LiAlS$_2$ [P3m1, #156] by r2SCAN meta-GGA => formation energy -1.4 eV per atom
La2YIr3Sn3 [Amm2] by GGA-PBE => formation energy -0.8 eV per atom
ZnSnF$_6$ [R$\bar{3}$, #148] by HSE06 hybrid DFT => formation energy -2.6 eV per atom
CaY$_2$S$_3$ [I4/mmm, #139] by r2SCAN meta-GGA => formation energy -2.3 eV per atom
BaInGeH [P3m1, #156] by r2SCAN+rVV10 => formation energy -0.5 eV per atom
Li$_2$ZnGeO$_4$ [I$\bar{4}$, #82] by r2SCAN+rVV10 => formation energy -2.1 eV per atom
rock-salt HfC [Fm$\bar{3}$m, #225] by r2SCAN meta-GGA => formation energy -1.1 eV per atom [observed: formation enthalpy -208 kJ/mol, or -1.08 eV/atom (fcc metal sublattice, 298 K)]
orthorhombic Cl3RbSr [Pnma] by r2SCAN+rVV10 => formation energy -2.7 eV per atom
orthorhombic BaIr2RhTh2 [Cmcm] by GGA-PBE => formation energy -0.7 eV per atom
Ca$_2$Th$_3$ [P$\bar{3}$m1, #164] by r2SCAN+rVV10 => formation energy 0.1 eV per atom
Fe2TaSi [Fm-3m] by r2SCAN meta-GGA => formation energy -0.3 eV per atom
chalcopyrite ZnSiAs2 [I-42d] by HSE06+D3 => formation energy -0.2 eV per atom [observed: formation enthalpy -92.9 kJ/mol, or -0.241 eV/atom]
1T-Nb$_2$CS$_2$ [P$\bar{3}$m1, #164] by r2SCAN+D4 => formation energy -1.1 eV per atom
CuKrI [P4/nmm, #129] by r2SCAN+rVV10 => formation energy -0.1 eV per atom
AcPdP [Immm, #71] by r2SCAN meta-GGA => formation energy -1.2 eV per atom
YFeCoGe$_2$ [I$\bar{4}$m2, #119] by r2SCAN meta-GGA => formation energy -0.5 eV per atom